Calculated properties

## K2IrBr6 [C2/m]
GGA-PBEsol results
density of states within about 0.2 eV of the Fermi energy: 0.764 states/eV per atom
DOS spin polarization near E$_F$: -34.07 %
maximum local spin moment: 0.421 Bohr magnetons